- α-cristobalite SiO$_{2}$(101) with a surface Si–CH$_{3}$ density of 4.9 nm⁻², N atom (in C2H6N; bonded to 2 C, and to C of the surface) of reacted Sn(NMe2)4 (split into C7H21N3Sn (with CH3 from the slab, with no bond to the surface) and C2H6N (on Si)), coverage 0.61 × 10¹⁴ cm⁻²: PBEsol ΔSCF on r2SCAN+rVV10 geometries (remark: not checked against measurements; other products may be lower) N 1s core-level shift relative to N bonded to 2 C and Sn in gas-phase Sn(NMe2)4 1.39 eV
- Br⁻ production by DEA to gas-phase InFBr$_{2}$ with InFBr as the neutral fragment: B2GP-PLYP-D3(BJ)//ωB97X-D3(BJ) (remark: not checked against measurements) thermochemical threshold E$_{th}$(0 K) -0.12 eV
- amorphous-phase Cu$_{80}$Al$_{20}$, melt-quench model: DFT (PBEsol) (remark: one sample is partly crystalline; a learned potential made the glass) typical Al–Al nearest-neighbor distance 2.84 Å, typical interatomic distance from aluminum to the closest copper 2.42 Å, typical Cu–Cu nearest-neighbor distance 2.41 Å
- HfN (space group Fm-3m), interstitial Pt: PBEsol on r2SCAN geometries (remark: not checked against measurements; it pushes an atom of N off its site) Pt defect formation energy (reference: elemental bulk Pt) 9.04 eV
- a shorted capacitor of tetragonal (P4mm) BaTiO3 (001) between Pd(001) electrodes, 17 cation planes thick, ending in BaO, fcc Pd strained to fit the film, abrupt single-domain model: RPBE on r2SCAN+rVV10 geometries (remark: the same calculation in HSE06 missed its lab check) n-type Schottky barrier with polarisation pointing away from the interface 1.10 eV, n-type Schottky barrier with polarisation pointing towards the interface 0.84 eV, hole barrier Φ$_{h}$ at the interface with negative bound polarization charge 0.80 eV, hole Schottky barrier height with polarization pointing toward the interface 1.07 eV
- polar Pca2₁ phase of ZrO$_{2}$ with 6.25 cat.% Ce, (111)-oriented film at -2% epitaxial strain, biaxial, one Zr$_{30}$Ce$_{2}$O$_{64}$ special quasirandom structure, uniform switching in which polar layers become spacers and vice versa: DFT (r2SCAN) (remark: not checked against measurements) switching barrier E$_{b}$ 20.1 meV per formula unit, energy difference between the reversed and initial states at fixed dopant positions 0.0 meV per formula unit, ferroelectric polarization P$_{s}$ along c, half of the total reversal 2P_s 51.8 μC cm⁻²
- hydroxylated α-Al2O3(0001), with 15.3 bridging OH per nm², C atom (in a molecule with no bond to the surface; bonded to 3 F and C; one of 2 alike) of intact adsorbed hexafluoroacetylacetone (enol), coverage 0.73 per nm²: PBEsol ΔSCF on r2SCAN+rVV10 geometries (remark: not checked against measurements; at best metastable, as a reacted form is lower; less sure, as electrons probably drifted into a level that the hole pulls down) C 1s core-electron binding energy shift (ΔCEBE) relative to isolated Hhfac (C attached to 3 F and C, bonds to non-H atoms of 1.32, 1.34, 1.35 and 1.54 Å) -1.14 eV
- diamond cubic silicon (space group Fd-3m), substitutional Mg dopant, total magnetic moment 1 μB for q = -1 and 0 μB for q = -2: DFT (r2SCAN) (remark: such energies were too low in their lab check) vertical optical emission energy, conduction band to defect, charge -1 before capture 0.06 eV, vertical photoionisation energy for electron release from charge state -2 0.24 eV, vertical emission energy for radiative hole capture at charge state -2 0.53 eV, vertical photoionization energy for hole emission from charge state -1 0.72 eV